First-principles data

RuCoCaP₂ (space group F222) | GGA-PBEsol | density of electronic states g(E) within roughly 0.4 eV on either side of the Fermi level: 0.486 states/eV per atom
Zn₂ZrSc (space group Fm3̄m), neutral Zn-on-Sc antisite, supercell size: 32 atoms | LDA | density of electronic states g(E) within roughly 0.4 eV on either side of the Fermi level: 0.790 states/eV per atom